Computed values

When ScIr<sub>2</sub>Al (space group Fm-3m, cubic) (wavelength: 633, thickness: 10) is calculated with PBEsol, from the optical spectrum, the ħω_p (Drude) is 1.81 eV. When RhNbO<sub>4</sub> (space group I4<sub>1</sub>md, tetragonal) is calculated with DFT (r2SCAN), the volume is 11.2 Å3/atom. We ran r²SCAN+rVV10 on MoTe<sub>2</sub> (space group P2<sub>1</sub>/m, monoclinic) and found that its net spin moment is 0.00 μB per atom. We ran G0W0 with spin-orbit coupling on K<sub>4</sub>CdP<sub>2</sub> (space group R-3m, rhombohedral) and found that its calculated band gap is 1.97 eV. We ran r²SCAN, from the optical spectrum on Li2AgBi (space group Fm-3m) and found that its ħω_p (Drude) is 4.60 eV. When RbK3BH4 (space group P-4m2) is calculated with DFT (r2SCAN), the ρ<sub>ph</sub>(300 K) along the best-conducting direction (r2SCAN) is 11.01 micro-ohm cm, the maximum-to-minimum directional resistivity ratio from the r²SCAN functional is 303.25, the phonon-limited resistivity at 77 K from the Ziman formula (r2SCAN) is 3.79 micro-ohm cm, the temperature coefficient of the phonon-limited resistivity at 300 K in r2SCAN is 0.34 % per K, the Drude mean free time of electrons at 300 K from the r2SCAN functional is 44.1 fs and the r2SCAN plasma frequency is 2.60 eV. When BeThN<sub>2</sub> (space group I-42d, tetragonal) is calculated with hybrid DFT (HSE06), the calculated band gap is 2.20 eV. When MgPd<sub>5</sub>As (space group P4/mmm, tetragonal) is calculated with PBEsol, quasi-harmonic to first order, the direction-averaged linear CTE at 300 K from PBEsol is 11.0 ppm/K, the average linear thermal expansion coefficient from 300 to 1000 K calculated with PBEsol is 11.5 ppm/K, the GGA-PBEsol mean Grüneisen coefficient at 300 K is 2.01 and the isochoric thermal pressure coefficient at 300 K calculated with the PBEsol functional is 5.12 MPa/K. When Ta<sub>2</sub>CS (space group P6<sub>3</sub>/mmc, hexagonal) is calculated with DFT (r2SCAN), the enthalpy of formation is -0.81 eV/atom. We ran r²SCAN+rVV10 on CaTh<sub>2</sub>S<sub>3</sub> (space group I4/mmm, tetragonal) and found that its volume is 23.0 Å3/atom. When Ba<sub>3</sub>AlSb<sub>3</sub> (space group Cmce, orthorhombic) is calculated with DFT (r2SCAN), the volume is 39.2 Å3/atom. We ran hybrid DFT (HSE06) on DyBiO<sub>3</sub> (space group R3c, rhombohedral) (remark: 4f levels left out) and found that its calculated direct gap E<sub>g</sub>^dir is 4.51 eV. When Tl<sub>4</sub>SeCl<sub>2</sub> (space group I-42d, tetragonal) is calculated with r²SCAN+rVV10, the volume is 30.1 Å3/atom. We ran DFT (r2SCAN) on NaZn<sub>2</sub>AlO<sub>4</sub> (space group I-42m, tetragonal) and found that its enthalpy of formation is -2.18 eV/atom. When YThS<sub>2</sub> (space group R-3m, rhombohedral) is calculated with DFT (r2SCAN), the enthalpy of formation is -2.14 eV/atom. When Sr<sub>2</sub>Mg<sub>4</sub>Si<sub>3</sub> (space group P-62m, hexagonal) is calculated with DFT (r2SCAN), the calculated band gap is 0.00 eV.